Computed values

With r²SCAN+rVV10, we obtain for the band of the O-H stretch of hydrogen-bonded OH bonded to Si (the higher in wavenumber of 2 such; one mode per cell) at the reacting site before the step O-H* + O-Hf(OH)3* → (O)2Hf(OH)2* + H2O (earlier: HfCl4 binds at O-H and loses Cl as HCl, then H2O replaces the grafted group's Cl with OH, releasing HCl (three times)) on amorphous SiO2 with 4.1 OH per nm² (1.5 nm² cell) (remark: such values missed their lab check in r2SCAN+rVV10; one small patch, and a learned potential made the glass; rough for a hydrogen-bonded group) a ν_anh (Morse estimate) of 3323 1/cm.
Calculations on the band of the O-H stretch of hydrogen-bonded OH bonded to Si (3 modes per cell) at the reacting site before the step O-H* + HfCl4 → O-HfCl3* + HCl on (0001) surface of β-Si3N4 bearing 6.0 OH and 6.0 NH per square nanometer (1.5 nm² cell) with r²SCAN+rVV10 (remark: such values missed their lab check in r2SCAN+rVV10; rough for a hydrogen-bonded group) yield a ν_anh (Morse estimate) of 3392 1/cm.